compound, symmetry, case, method, remark, result, measured
tantalum(III) nitride, "P6_3/mmc, No. 194", "(10-10) surface, thickness t = 10.1 Å", DFT-r2SCAN, -, theoretical band gap 0.00 eV, "bulk TaN (ε, hexagonal, P-62m): band gap = 0 eV (a metal, no gap)"
RuIr3Si8, Cmmm, -, DFT-PBEsol, -, density of states within about 0.4 eV of the Fermi level 0.428 states/eV per atom, -
TaNb2CN2, "P3m1, No. 156", "neutral Ta monovacancy (V_Ta), supercell size: 24 atoms", DFT-PBEsol, -, density of states within about 0.4 eV of the Fermi level 0.326 states/eV per atom, -
fluorite-type barium dichloride, -, "(111) surface, thickness t = 16.7 Å", DFT-PBEsol, -, electron affinity 1.67 eV, -
NbW2Mo2, "Cm, No. 8", -, SevenNet-l3i5 (machine-learned potential), -, bulk modulus 259 GPa, -
diplatinum silicide, "I4/mmm, No. 139", -, DFT-PBE, -, density of states within about 0.4 eV of the Fermi level 0.265 states/eV per atom, -
HfWO4, "Cmmm, No. 65", "(010) surface, thickness t = 10.5 Å", SevenNet-l3i5 (machine-learned potential), -, surface energy 0.95 J/m2, -
CdZn5STe5, "P3m1, No. 156", -, DFT-r2SCAN, -, lattice constant a 4.284 Å; lattice constant c 21.21 Å, -
L12 Fe3Ni, "Pm-3m, No. 221", -, DFT-PBEsol, doubtful, density of states within about 0.4 eV of the Fermi level 1.306 states/eV per atom; spin polarisation near the Fermi level -15.19 %; largest spin moment on one atom 2.321 μB, -
γ-gallium monoselenide, -, "ultrathin sheet, layer count 1", vdW-DF-cx, -, electron effective mass 0.15 m_e, -
Ba2SrHfTi2O9, "Cmmm, No. 65", -, PBEsol+U, -, volume 13.1 Å³/atom, -
SiGeO4, "Cmmm, No. 65", "neutral O monovacancy (V_O) (next to 2 Ge and 1 Si), 24-atom simulation cell, with respect to the elemental phases", DFT-PBE, -, formation energy 4.38 eV, -